## AlO4Pt [I4_1md]
r2SCAN results
N(E) within ~0.4 eV of E_F: 0.445 states/eV per atom

## CrAu3 [P63/mmc], spins parallel
optB86b-vdW results
N(E) within ~0.4 eV of E_F: 0.627 states/eV per atom
spin polarization P close to the Fermi level: 32.89 %
largest local magnetic moment (spin contribution): 3.731 μ_B

## Al5Sc6Zn [Cmmm]
r2SCAN results
N(E) within ~0.4 eV of E_F: 0.462 states/eV per atom

## Ba2LiO6Pt [P4/mmm], 33% unlike-species pairs, P4/mmm ordering
MVS results
N(E) within ~0.4 eV of E_F: 0.912 states/eV per atom

## In4Al2NSb5 [Pm]
PBEsol results
N(E) within ~0.4 eV of E_F: 0.178 states/eV per atom

## Ge3Y5 [P6_3/mcm], P = 3 GPa
LDA results
N(E) within ~0.4 eV of E_F: 0.632 states/eV per atom

## Fe10CoPd [C2/m], +2% uniaxial strain along [010], other dimensions held
HSE06 results
N(E) within ~0.4 eV of E_F: 0.366 states/eV per atom
spin polarization P close to the Fermi level: -39.94 %
largest local magnetic moment (spin contribution): 3.209 μ_B

## CCr2PtW [P4/mmm], +1% biaxial strain parallel to (001), zero out-of-plane strain
HISS results
N(E) within ~0.4 eV of E_F: 0.310 states/eV per atom
spin polarization P close to the Fermi level: 18.06 %
largest local magnetic moment (spin contribution): 2.647 μ_B

## HfO8VW2 [C222]
SCAN results
remark: doubtful: a missing or small moment may come from starting with too little spin, or none
N(E) within ~0.4 eV of E_F: 0.262 states/eV per atom

## Ag5AlMn [P4/mmm]
r2SCAN results
N(E) within ~0.4 eV of E_F: 0.337 states/eV per atom
max. Γ phonon freq. (computed cell): 280.9 cm^-1
largest local magnetic moment (spin contribution): 4.536 μ_B

## Ga3Ru8SiV4 [Pmmm], -1% uniaxial strain parallel to [010]
PBEsol results
N(E) within ~0.4 eV of E_F: 0.557 states/eV per atom
strain energy: 1.380 meV atom⁻¹
uniaxial tensile stress (negative in compression): -3.157 GPa

## InAl2NP2 [P3m1]
r2SCAN results
N(E) within ~0.4 eV of E_F: 0.054 states/eV per atom

## CaGaPd [P2_1/c]
PBEsol results
N(E) within ~0.4 eV of E_F: 0.413 states/eV per atom
Voigt–Reuss–Hill shear modulus: 29.26 GPa
isotropic Young's modulus in the Voigt–Reuss–Hill (VRH) scheme: 76.15 GPa
ν (Hill average): 0.301
speed of sound (longitudinal, polycrystalline): 4.160 km/s
speed of sound (shear waves, polycrystal): 2.218 km/s

## SbSiTe3 [P1]
vdW-DF-cx results
N(E) within ~0.4 eV of E_F: 0.371 states/eV per atom

## AlO4W [P2_1/c]
r2SCAN results
N(E) within ~0.4 eV of E_F: 0.459 states/eV per atom
total energy with respect to the C2/m-ordered phase: 143.7 meV atom⁻¹

## ordered In0.5Ga0.5Se [Fd-3m]
PBEsol results
N(E) within ~0.4 eV of E_F: 0.364 states/eV per atom
Voigt–Reuss–Hill shear modulus: 17.75 GPa
isotropic Young's modulus in the Voigt–Reuss–Hill (VRH) scheme: 48.20 GPa
max. Γ phonon freq. (computed cell): 153.4 cm^-1
total energy with respect to the P4/mmm-ordered phase: -12.30 meV atom⁻¹
ν (Hill average): 0.358

## TaNbW2Co8 [P3m1], -4.5% uniaxial strain along [1-100], other dimensions held
PBEsol results
N(E) within ~0.4 eV of E_F: 1.398 states/eV per atom
strain energy: 42.37 meV atom⁻¹
uniaxial tensile stress (negative in compression): -26.68 GPa

## ordered Hf0.75Zr0.25Fe [P4/mmm]
LDA results
N(E) within ~0.4 eV of E_F: 0.664 states/eV per atom

## Co2GeSiTi2 [Pmc2_1], 67% unlike-species pairs, Pmc21 ordering
r2SCAN+rVV10 results
N(E) within ~0.4 eV of E_F: 0.708 states/eV per atom

## Ru6Ag6CuNi3 [Fmm2], +6.75% shear strain between [001] and [100]
r2SCAN+SOC results
N(E) within ~0.4 eV of E_F: 0.978 states/eV per atom

## AlC2Hf7N2 [Pmm2]
LAK results
N(E) within ~0.4 eV of E_F: 0.424 states/eV per atom

## delta-MoN [P6_3mc], P = 10 GPa
SOGGA results
N(E) within ~0.4 eV of E_F: 0.389 states/eV per atom

## 4Hb-S2Ta, +0.5% (0001) biaxial strain
HSE06+D3(BJ) results
N(E) within ~0.4 eV of E_F: 0.415 states/eV per atom

## V15Fe [Cmmm]
r2SCAN results
N(E) within ~0.4 eV of E_F: 1.392 states/eV per atom